According to HISS, the fluorine-on-oxygen substitutional defect in amorphous indium-gallium-zinc oxide (In:Ga:Zn molar ratio of 3:2:1) (at an O site with original bond lengths of 1.85 and 1.88 Å (Ga–O) and 2.20 Å (In–O), EF at the CBM, relative to ½F₂ and ½O₂) (remark: a learned potential made the glass; not checked against measurements; one site in one model) has a formation energy at charge +1 of -0.38 eV and a formation energy at charge -1 of 1.30 eV. According to HSE06, interstitial H in non-crystalline InGaZnO₄ (mean over 3 sites with 1 Ga around the site, Fermi level at the conduction band minimum, against ½H2) (remark: a learned potential made the glass; not checked against measurements) has a formation energy E_form at net charge -1, using only hydride-type structures at net charge -1 of 1.08 eV. According to r²SCAN+rVV10, the reaction 1/2 Br2(g) → Br(surface) on bare Pt(111) following bromine adsorption, 5.0 × 10¹⁴ cm⁻² Br added (0.80 nm² surface cell) (remark: this method missed its lab check; r2SCAN+rVV10's magnetism here may be an artefact) has an avg. reaction energy, zero to current coverage of -1.63 eV and a mean reaction energy between 3.7 nm⁻² and this coverage of -1.46 eV. According to r²SCAN+rVV10, one Ar atom in hydrogenated amorphous carbon (a-C:H, 36 at.% H, C₉₆H₅₄ cell) (at the TS, bottleneck of one cell, d(center–nearest atom) = 1.6 Å in the unperturbed host, guest–host d_min = 2.04 Å for Ar···H) (remark: the glass is a bond-switching model) has a q_Bader(Ar) of -0.01 e, a largest single-atom displacement of the glass network of 0.79 Å and a ΔE_strain of the amorphous host of 0.88 eV.